First-principles data

Compound; Symmetry; Functional; Result
Ti8VGa2; Immm; r2SCAN meta-GGA; "absolute value of eQV_zz/h at the gallium nucleus 10.3 MHz; highest ν_NQR(Ga) 5.64 MHz"
Na2Cr2SbS6; C2/m, No. 12; r2SCAN meta-GGA; "absolute value of eQV_zz/h at the chromium nucleus 3.17 MHz; highest ν_NQR(Cr) 1.61 MHz; Vzz at the Sb nucleus -4.13 ×10²¹ V/m²; EFG asymmetry parameter η at the Sb site 0.39; absolute value of eQV_zz/h at the antimony nucleus 54.3 MHz; highest ν_NQR(Sb) 15.8 MHz"
C18H20N2O6S2; C2; r2SCAN+rVV10; "absolute value of eQV_zz/h at the sulfur nucleus 51.1 MHz; highest ν_NQR(S) 26.9 MHz"
rhombohedral cesium germanium bromide; R3m, No. 160; r2SCAN+rVV10; "absolute value of eQV_zz/h at the germanium nucleus 14.9 MHz; highest ν_NQR(Ge) 2.48 MHz; Vzz at the Br nucleus 28.8 ×10²¹ V/m²; EFG asymmetry parameter η at the Br site 0.01; absolute value of eQV_zz/h at the bromine nucleus 215 MHz; highest ν_NQR(Br) 107 MHz"
potassium palladium vanadium sulfide (K2PdVS4); Fddd, No. 70; r2SCAN+rVV10; "absolute value of eQV_zz/h at the vanadium nucleus 3.05 MHz; highest ν_NQR(V) 0.611 MHz; Vzz at the S nucleus 7.02 ×10²¹ V/m²; EFG asymmetry parameter η at the S site 0.24; absolute value of eQV_zz/h at the sulfur nucleus 11.8 MHz; highest ν_NQR(S) 5.95 MHz"
V5Mo2Cr; Pbam; r2SCAN meta-GGA; "absolute value of eQV_zz/h at the chromium nucleus 4.64 MHz; highest ν_NQR(Cr) 2.39 MHz"
gallium protactinium vanadium oxide (GaPaV2O8); Cmmm, No. 65; r2SCAN meta-GGA; "absolute value of eQV_zz/h at the vanadium nucleus 1.87 MHz; highest ν_NQR(V) 0.378 MHz"
AcBiTiO6; P-31c; r2SCAN meta-GGA; "absolute value of eQV_zz/h at the oxygen nucleus 4.54 MHz; highest ν_NQR(O) 1.34 MHz"
Pd3CuAs; P21/m; r2SCAN meta-GGA; "absolute value of eQV_zz/h at the arsenic nucleus 57.0 MHz; highest ν_NQR(As) 29.9 MHz"
cesium nickel thorium selenide (CsNiThSe3); P-1, No. 2; r2SCAN+rVV10; "absolute value of eQV_zz/h at the nickel nucleus 20.3 MHz; highest ν_NQR(Ni) 10.3 MHz; Vzz at the Th nucleus 9.96 ×10²¹ V/m²; EFG asymmetry parameter η at the Th site 0.02; absolute value of eQV_zz/h at the thorium nucleus 749 MHz; highest ν_NQR(Th) 225 MHz"
Pd-Pt-Bi compound PdPtBi6; R-3, No. 148; r2SCAN+rVV10; "absolute value of eQV_zz/h at the bismuth nucleus 217 MHz; highest ν_NQR(Bi) 35.5 MHz"
tantalum niobium carbide (Ta4Nb2C5); C2/m, No. 12; r2SCAN meta-GGA; "absolute value of eQV_zz/h at the niobium nucleus 32.8 MHz; highest ν_NQR(Nb) 5.36 MHz"
Zr-Ir-Pt-Al compound Zr3IrPt2Al3; P-62m, No. 189; r2SCAN meta-GGA; "absolute value of eQV_zz/h at the aluminum nucleus 4.91 MHz; highest ν_NQR(Al) 1.36 MHz"
C7H7BrO; P21, No. 4; r2SCAN+rVV10; "absolute value of eQV_zz/h at the bromine nucleus 542 MHz; highest ν_NQR(Br) 272 MHz"
Ba2In2Ge2As; C2/m; r2SCAN meta-GGA; "absolute value of eQV_zz/h at the indium nucleus 187 MHz; highest ν_NQR(In) 31.1 MHz; Vzz at the Ge nucleus -11.0 ×10²¹ V/m²; EFG asymmetry parameter η at the Ge site 0.09; absolute value of eQV_zz/h at the germanium nucleus 52.1 MHz; highest ν_NQR(Ge) 8.68 MHz"
ordered SnI1.5Br0.5; P-3m1, No. 164; r2SCAN+rVV10; "absolute value of eQV_zz/h at the bromine nucleus 22.5 MHz; highest ν_NQR(Br) 11.3 MHz"